Simulation summary

chalcopyrite CuAlSe2, Pd_{Cu}, 1 in 16
functional: DFT (r2SCAN)
remark: doubtful
calculated largest Eg near the Fermi energy: 1.123 eV
experiment: undoped CuAlSe2 (I-42d): band gap 2.6 eV

triclinic InGa7TeSe7 (P1), V_{Ga}^× (site 3 of 7), 32-atom cell, from the pure elements
functional: PET-OMat-S+D3(BJ) (machine-learned potential)
E_form: 2.2 eV

tetragonal Lu2Si2O7 (P4_12_12), V_{Si}^×, 44-atom cell, from the pure elements
functional: rSCAN
remark: doubtful: it includes the strain energy of another functional's geometry
E_form: 13.7 eV

orthorhombic In2AlP3 (C222_1), Sn_{In} (site 1 of 2), 1 in 8
functional: hybrid DFT (HSE06)
remark: doubtful: it includes the strain energy of another functional's geometry
substitution energy: 1.5 eV

tetragonal Sc4IrPd3 (P4/mmm), Ag_{Pd} (14-fold site), 1 in 12
functional: r²SCAN+rVV10+SOC
electronic density of states near the Fermi level (within about 0.4 eV): 0.615 states/eV per atom

monoclinic Ca2Ir2GaAl (C2/c), Ag_{Ir}, 1 in 8
functional: r²SCAN+SOC
remark: doubtful: it includes the strain energy of another functional's geometry
substitution energy: 1.0 eV

monoclinic AgPbBr3 (Pm), V_{Br}^× (site 1 of 3), 35-atom cell, from the pure elements
functional: r²SCAN+rVV10
remark: doubtful: it includes the strain energy of another functional's geometry
E_form: 3.1 eV

orthorhombic HgZnSeTe (Pmn2_1)
functional: DFT-LDA
ΔHf: -0.3 eV atom⁻¹

Hf4NbN4 (I4/m), (001) surface, 6.8 Å film
functional: DFT (r2SCAN)
surface formation energy: 1.8 J/m²

hexagonal Pd2Ni12Ge7 (P-6), V_{Ge}^× (site 3 of 3), 42-atom cell
functional: DFT (r2SCAN)
average outward breathing displacement of the defect's nearest neighbours: -0.101 Å
maximum displacement of a host atom from its unrelaxed position: 0.281 Å

tetragonal Fe6CoGe (P4/mmm)
functional: OFR2
electronic density of states near the Fermi level (within about 0.4 eV): 0.708 states/eV per atom
spin polarisation of the electronic states near the Fermi level: -34.77 %
largest local spin magnetic moment μ_spin: 2.532 μB

tetragonal MgLa2Al (P4/mmm), (110) surface, 10.7 Å film
functional: DFT-LDA
remark: doubtful: the cells may differ in a second way, such as a distortion that only some of them made, so their differences needn't come from the stated change
electronic density of states near the Fermi level (within about 0.2 eV): 1.210 states/eV per atom

ZnS2C2O6F6 (R-3), sheet, 2 layers
functional: rVV10
cleaving energy: 0.2 J/m²

HfZrNbS6, two-dimensional crystal
functional: hybrid DFT (HSE06)
electronic density of states near the Fermi level (within about 0.4 eV): 0.375 states/eV per atom

monoclinic In6P4SbAs (Pm)
functional: DFT (PBEsol)
In3P2As–In3P2Sb mixing energy (Pmm2 endmembers as reference): 0.541 meV/atom

AgInSe2 (R-3m), (11-20) surface, 9.9 Å film
functional: hybrid DFT (HSE06)
remark: doubtful
calculated band-gap energy: 0.4 eV
experiment: bulk AgInSe2 (I-42d): band gap 1.18 eV